cubic GdNi₄In in F4̄3m by r2SCAN-L → density of states within about 0.4 eV of the Fermi energy 0.754 states/eV per atom, degree of spin polarisation around EF 0.26 %, highest spin magnetic moment among all atomic sites 6.734 Bohr magnetons
rhombohedral PtTe in R3̄m, Mg on the Pt site (MgPt), 12.5% Mg doping by TASK → density of states within about 0.4 eV of the Fermi energy 0.451 states/eV per atom
tetragonal Ta₂PtCoCu₂Al₂ in P4̄m2 by PBEsol → density of states within about 0.4 eV of the Fermi energy 0.381 states/eV per atom
trigonal LaGa₂Ge₂ in P3̄m1, neutral Ge self-interstitial (Geᵢ), 30 atoms per supercell by HISS → density of states within about 0.4 eV of the Fermi energy 0.255 states/eV per atom
trigonal Mg₄Rh₂Ag₃ in P3̄m1, neutral Ag-on-Rh antisite defect (AgRh), 36 atoms per supercell by r2SCAN → density of states within about 0.4 eV of the Fermi energy 0.299 states/eV per atom
monoclinic Nb₂W₂S₅Te₃ in Cm, P on the S site (PS) (site 2 of 5), substituted fraction x = 1/10 by r2SCAN+D3(BJ) (remark: doubtful: the cells may differ in a second way, such as a distortion that only some of them made, so their differences needn't come from the stated change) → density of states within about 0.4 eV of the Fermi energy 0.452 states/eV per atom
trigonal SnPt₃Se₈ in P3̄m1, P on the Se site (PSe) (site 1 of 4), substituted fraction x = 1/32 by r2SCAN+D3(BJ) → density of states within about 0.4 eV of the Fermi energy 0.140 states/eV per atom
cubic TiCu₃ in Fm3̄m by PBEsol → density of states within about 0.4 eV of the Fermi energy 0.675 states/eV per atom
tetragonal Nb₃Cu₂ in I4/mmm, W on the Nb site (WNb) (next to 2 Cu and 12 Nb), substituted fraction x = 1/15 by PBEsol → density of states within about 0.4 eV of the Fermi energy 0.590 states/eV per atom
monoclinic LuScGe₂ in Pm by LDA → density of states within about 0.4 eV of the Fermi energy 0.500 states/eV per atom
tetragonal WRu₃Si₂ in P4/mmm, neutral Ru vacancy (VRu) (13-fold site), 24 atoms per supercell by HSE06 → density of states within about 0.4 eV of the Fermi energy 0.314 states/eV per atom
Mg5Zn in Pmmm by OFR2 → density of states within about 0.4 eV of the Fermi energy 0.389 states/eV per atom
Ag2Ga3Al6 in R-3m, Hg substituting for Ga (site 1 of 2), 1 in 12 by r2SCAN → density of states within about 0.4 eV of the Fermi energy 0.335 states/eV per atom
monoclinic Ti₈GaC₄ in C2/m by r2SCAN → density of states within about 0.4 eV of the Fermi energy 0.552 states/eV per atom
orthorhombic AgAl in Fmm2, Pb on the Ag site (PbAg) (site 2 of 4), substituted fraction x = 1/12 by HSE06 → density of states within about 0.4 eV of the Fermi energy 0.329 states/eV per atom
orthorhombic YNi₅B₂ in Immm by HSE12s → density of states within about 0.4 eV of the Fermi energy 0.350 states/eV per atom
SrGa2Al6 in P4/mmm by HISS+SOC → density of states within about 0.4 eV of the Fermi energy 0.334 states/eV per atom
Pt7Cu in Fm-3m, Ti substituting for Pt (next to 2 Cu and 10 Pt), 1 in 28 by PBEsol → density of states within about 0.4 eV of the Fermi energy 1.007 states/eV per atom
tetragonal FePdNi₂N in P4/mmm, Mn on the Fe site (MnFe), substituted fraction x = 1/6 by HSE06 → density of states within about 0.4 eV of the Fermi energy 0.176 states/eV per atom, degree of spin polarisation around EF -58.64 %, total magnetic moment per cell 30.56 Bohr magnetons, highest spin magnetic moment among all atomic sites 3.562 Bohr magnetons
NbTi3O8 in Pmm2 by HSE06 → density of states within about 0.4 eV of the Fermi energy 0.271 states/eV per atom
Cr12Ga2Sn in I4/m by LDA → density of states within about 0.4 eV of the Fermi energy 0.690 states/eV per atom
tetragonal Ba₂MgGa₄Al₃ in P4̄m2, neutral Mg-on-Ba antisite defect (MgBa), 30 atoms per supercell by HSE06 → density of states within about 0.4 eV of the Fermi energy 0.281 states/eV per atom
trigonal Nb₂Sn₂S₇Se in P3m1, Bi on the Nb site (BiNb) (next to 3 S and 3 Se), substituted fraction x = 1/6 by r2SCAN → density of states within about 0.4 eV of the Fermi energy 0.342 states/eV per atom
tetragonal Sc₃RuPd₂ in P4/mmm, neutral Sc-on-Ru antisite defect (ScRu), 24 atoms per supercell by MS0 → density of states within about 0.4 eV of the Fermi energy 0.612 states/eV per atom
NiAs-type PtSn in P63/mmc by HSE06 → density of states within about 0.4 eV of the Fermi energy 0.265 states/eV per atom
cubic Mn₄Fe₇RhSi₄ in P4̄3m by r2SCAN (remark: doubtful) → density of states within about 0.4 eV of the Fermi energy 0.657 states/eV per atom, degree of spin polarisation around EF 86.23 %, highest spin magnetic moment among all atomic sites 2.872 Bohr magnetons
rhombohedral SrNi₄O₈ in R3̄m by vdW-DF2 → density of states within about 0.4 eV of the Fermi energy 0.599 states/eV per atom, degree of spin polarisation around EF 42.39 %, highest spin magnetic moment among all atomic sites 0.997 Bohr magnetons
orthorhombic Zr₅Si₂As in Fmmm, neutral As vacancy (VAs), 32 atoms per supercell by LDA → density of states within about 0.4 eV of the Fermi energy 0.933 states/eV per atom
monoclinic Si₈CGe₇ in Cm, neutral interstitial O (Oᵢ), 32 atoms per supercell by r2SCAN → density of states within about 0.4 eV of the Fermi energy 0.081 states/eV per atom
Cu7P in Fm-3m, neutral P vacancy, 32-atom cell by HSEsol → density of states within about 0.4 eV of the Fermi energy 0.228 states/eV per atom
cubic CaYPt₂ in Fm3̄m, Ir on the Pt site (IrPt), substituted fraction x = 1/16 by MGGAC → density of states within about 0.4 eV of the Fermi energy 0.409 states/eV per atom
hexagonal TiNbCSn in P6̄m2, neutral Sn vacancy (VSn) (next to 6 Sn and 6 Ti), 32 atoms per supercell by r2SCAN → density of states within about 0.4 eV of the Fermi energy 0.576 states/eV per atom